At the HSE06 hybrid DFT level, TiCoPtCu [F-43m] shows a cell volume per atom of 13.0 Å3/atom. At the HSE06 hybrid DFT level, monoclinic FeLa₂TiO₆ [P2₁/c, #14] shows a cell volume per atom of 12.4 Å3/atom.